Computed values

Compound; Symmetry; Case; Functional; Remark; Enthalpy of formation [eV/atom]; measured
Lu4Ba3O9; #155; -; HSE06; -; -3.3; -
PtGeTe; #29; -; rev-vdW-DF2; -; -0.4; -
B20 RuGe; P213; -; PBEsol; -; -0.3; -
MoKCs2Cl6; #225; -; optPBE-vdW; -; -1.8; -
Pd4RuFe3Sc8; #139; -; SevenNet-0 (machine-learned potential); -; -0.7; -
SnCu2BaS4; #152; -; HSE06; doubtful: it includes the strain energy of another functional's geometry; -1.0; -
Y3LaSi4; #8; -; PET-OMat-S (machine-learned potential); -; -0.8; -
Ga2Ag2TeSe3; #1; -; PET-OMat-S (machine-learned potential); -; -0.3; -
Cu2USr2S5; #12; -; PBEsol; -; -1.4; -
Hf2Sn3Se10; C2/m; -; r2SCAN+D3(BJ); -; -0.8; -
IrBa3O7; #127; -; SevenNet-0 (machine-learned potential); -; -1.8; -
Ga6FeY2; #225; -; PET-OMat-S (machine-learned potential); -; -0.5; -
In4Al4As5Sb3; Cm; -; r2SCAN; -; -0.4; -
CuAgW; #107; -; SevenNet-l3i5 (machine-learned potential); -; 0.5; -
GaCsP; #71; -; r2SCAN; -; -0.5; -
Sc2Te3; #148; -; optB86b-vdW; doubtful: it includes the strain energy of another functional's geometry; -1.3; -
IrBa4S6; #167; -; LAK; -; -1.8; -
Y4SiGeS2; #119; -; SG4; doubtful: it includes the strain energy of another functional's geometry; -1.5; -
VZr2Se6; #148; -; MS-B86bl; doubtful: it includes the strain energy of another functional's geometry; -1.1; -
TlMoOCl4; #5; -; LDA; doubtful; -1.5; -
MgS2C2O6F6; #148; -; r2SCAN+D3(BJ); -; -1.8; -
GaAuTe2; #72; sheet, layer number N = 1; SCAN; doubtful: it includes the strain energy of another functional's geometry; -0.2; -
Cu2BaP4; #70; -; r2SCAN; -; -0.4; -
MoNbO5; #129; -; WC; -; -2.4; -
K2CsBr3; #71; -; r2SCAN+D4; -; -2.1; -
SrBaGeS4; #11; -; PBEsol; -; -1.5; -
Pt2PdTe6; P-31m; -; r2SCAN; doubtful: it includes the strain energy of another functional's geometry; -0.4; -
β-MoSi2; -; -; PBEsol; -; -0.6; MoSi2 (I4/mmm): formation enthalpy = -31.48 kcal/mol (298 K)
La2Ir2RuNi; C2/m; -; r2SCAN; -; -0.5; -
Hf2TaSe4Te2; C2/m; sheet, 1 layer; r2SCAN+D3(BJ); -; -1.0; -
Al5Co2RhRu2; #6; -; PBEsol; -; -0.7; -
Pt5Mn; #65; -; PET-OMat-S (machine-learned potential); -; -0.3; -